Computed values

[RPBE//rev-vdW-DF2] reaction Rh(MeCp)(chd)* → Rh(MeCp)* + chd* on Rh(211) precovered with 1.7 (MeCp) per nm², 1.78 nm² cell, chd: 1,3-cyclohexadiene (remark: an adsorbed state may be short-lived; the layer has a lower arrangement that the search missed; DFT didn't follow the whole path; the reactant is unbound in this method, so this means little): activation energy from the adsorbed reactant = 2.25 eV
[r²SCAN ΔSCF on r²SCAN+rVV10 geometries] α-cristobalite SiO2(101) with 4.9 single silanols per nm², N atom (in H3N2Ni; bonded to 2 H, N and Ni) of the adsorbed product of the step O-Ni(acac)* + N2H4 → O-Ni(NHNH2)* + Hacac (earlier: Ni(acac)2 binds at O-H and loses acac as Hacac), coverage 0.61 per nm² (remark: its lab check passed, but had no case like this; the product may have lower forms): binding energy Eb of the nitrogen 1s level with respect to the vacuum level of the surface without adsorbates (calibrated to one measured line) = 407.92 eV
[r²SCAN+rVV10] β-Si3N4(0001) with NH2 at 6.0 × 10¹⁴ cm⁻² and NH at 6.0 × 10¹⁴ cm⁻², reaction N-H* + SiH3(NEt2) → N-SiH3* + HNEt2 (first ligand exchange), in-plane supercell area of 1.50 nm² (remark: not checked against measurements): reactant adsorption energy (negative if bound) = -0.54 eV, E(separated products) − E(separated reactants) = -0.39 eV, reaction energy ΔEr before product desorption, referenced to the separated reactants = -0.68 eV, energy of desorption of the volatile reaction product = 0.29 eV
[r²SCAN on r²SCAN+rVV10 geometries] bare W(110), C atom (bonded to 3 H and S) of intact adsorbed MeSO3H, coverage 0.88 per nm² (remark: at best metastable, as a reacted form is lower): ground-state Bader charge of C = -0.23 e, Bader charge on C in the core-hole state, including the charge of the hole = -1.20 e, core-hole-induced increase in the adsorbate's Bader electron count (overestimates CT) = 0.41
[rev-vdW-DF2] solid Fe(C13H15N2)2 (C13H15N2 has SMILES CC(C)(C)[N-]c1cccc2cccnc12), molecular crystal, space group C2/c, Z = 4 in the primitive cell (remark: this method missed its lab check on differences between like compounds; this functional's sublimation energies depend on the pseudopotentials): sublimation energy at 0 K without ZPE = 164.6 kJ mol⁻¹, estimated sublimation enthalpy ΔH_sub at 298 K (static ΔE_sub − 2RT) = 159.6 kJ mol⁻¹, cohesive energy of the crystal relative to unrelaxed molecules = 173.4 kJ mol⁻¹, energy change on relaxing an isolated molecule from its crystal geometry = -8.8 kJ mol⁻¹
[LDA] wurtzite ZnO with Mn on 16.7% of the cation sites, stress-free, one quasi-random Zn40Mn8O48 cell, uniform polarization reversal through the layered hexagonal structure (remark: not checked against measurements; a structure has almost no gap, so the k-mesh may be too coarse; an electronic state is unsure; sensitive to the k-mesh or electronic state): ΔEsw (switching barrier) = 106.6 meV per formula unit, total energy change on polarization reversal with the dopant configuration frozen = -0.3 meV per formula unit
[r2SCAN] beta-Ga2O3 (C2/m), Be on Ga's site next to C on O's site, charge +1, at a 4-fold site of Ga, 4-fold site of Ga and a 3-fold site of O, C1 symmetry, atom: the defect's Be, with 2 O and 1 C as neighbours: Einstein frequency along the stiffest axis (all other atoms fixed) = 932 cm⁻¹, ν̃_E (intermediate-stiffness axis, all other atoms fixed) = 836 cm⁻¹, single-atom vibrational frequency in the softest direction with all other atoms frozen = 449 cm⁻¹
[HSE06] rutile GeO2 (P42/mnm), Y on Ge's site, charge +1, spin 1, about C2v symmetry, nucleus: O with 2 Ge at 1.94 to 1.98 Å and 1 Y at 2.32 Å, with the most spin, mean of 2 alike: principal component of A(¹⁷O) with the smallest absolute value = 35.0 MHz, ¹⁷O principal hyperfine coupling constant (middle by magnitude) = 36.5 MHz, ¹⁷O HFC principal value Aii (greatest in magnitude) = -152 MHz, core-polarization contribution to the ¹⁷O isotropic hyperfine coupling constant = 53.2 MHz
[RPBE] diffusion of the pair of substitutional Nb and a vacancy on Ni sites along the Σ3 (111)[1-10] symmetric tilt grain boundary in CsCl-type NiAl (remark: not checked against measurements; the defect's lowest form includes an antisite, and might come apart): segregation energy of the defect from the NiAl lattice interior (negative = trapped at the boundary) = -1.12 eV
[r²SCAN+rVV10//rev-vdW-DF2] H2O2(ads) → 2 OH(ads) on Mo(110) with 8.9 preadsorbed Cl atoms per nm², in-plane cell area 1.12 nm² (remark: the same calculation in rev-vdW-DF2 missed its lab check on clean surfaces' barriers; the layer rearranges into a higher form than its reference, and a lower one may exist; the barrier may be too high, as the path starts above the reactants' lowest state; the saddle is mainly another motion than the bond's breaking): reverse Ea relative to isolated adsorbed products = 5.97 eV
[PBEsol] Hf0.5Zr0.5O2:(Sr,Ta) in the polar Pca2₁ phase, on 3.12% and 6.25% of cation sites respectively, fully relaxed, one Zr15Hf14Ta2SrO64 SQS, uniform shift-across (SA) switching path through Pbcm, O passing through the cation planes (remark: the same calculation in r2SCAN+rVV10 missed its lab check; real films switch at far lower fields): forward intrinsic coercive field (maximum-slope estimate from the switching path) = 16.8 MV/cm, theoretical intrinsic coercivity from the steepest slope of the polarization-reversal path, backward = 17.6 MV/cm
[r2SCAN] periclase (MgO), vanadium at the magnesium position, global-minimum configuration found for each charge state (remark: the supercell may bias an open shell's anisotropy; not checked against measurements): diagonal component of the isotropic elastic dipole tensor, P11 = P22 = P33 (charge state +1, EF at VBM, positive for lattice expansion) = 0.5 eV
[PBEsol on HSE06 geometries] wurtzite GaN (P63mc), Fe on Ga's site next to S on N's site, charge 0, spin 2, about Cs symmetry, nucleus: Ga with 4 N at 1.91 to 1.97 Å, 3.23 Å from the atom with the most spin, mean of 2 alike (remark: the isotropic part lacks core polarization): gallium-69 contact hyperfine constant = 15.3 MHz, b(⁶⁹Ga) (axial hf term, A∥ = a + 2b) = 0.99 MHz
[r2SCAN] hafnium oxide (HfO2) (Pca2_1, No. 29), carbon at the oxygen position (C_O), O site with Hf coordination number 4 and average bond distance 2.18 Å, supercell moment 0 μB for charge +2, 1 μB for charge +1, metastable atomic arrangement for charge +2 (remark: such barriers missed their lab check, and real ones can be far lower): classical activation energy for electron capture at charge +2, from the CC diagram = 0.66 eV, ΔEb for e⁻ capture (Marcus), initial charge state +2 = 0.64 eV, classical hole capture barrier at charge +1 from the configuration coordinate diagram = 0.10 eV, Marcus hole-capture barrier, q = +1 = 0.06 eV
[r²SCAN+rVV10//rev-vdW-DF2] reaction Hf(N(CH3)2)3Cp(g) + SiH3CH3(g) → HfSi(s) + 9/2 C2H4(g) + 3 HCN(g) + 4 H2(g) (remark: this method missed its lab check, putting depositions too far uphill): ΔE_rxn (electronic) = 9.95 eV, ΔrG at 200 °C, pi = 1 bar for every gas = 2.41 eV, ΔrG at 300 °C, pi = 1 bar for every gas = 1.06 eV, ΔrG at 400 °C, pi = 1 bar for every gas = -0.29 eV
[PW6B95-D3(BJ)//ωB97X-D3(BJ)] gas-phase protolysis Ru(Me-amd)2(CO)2 + (CH3)2NNH2 → Ru(CH3N(CH3)NH)(Me-amd)(CO)2 + HMe-amd, HMe-amd: N,N'-dimethylacetamidine, Me-amd: N,N'-dimethylacetamidinate (remark: the same calculation in ωB97M-V missed its lab check on activation energies; the saddle lies below the separated products): enthalpy of activation at 298 K (singlet pathway, from separated reactants) = -21.5 kJ mol⁻¹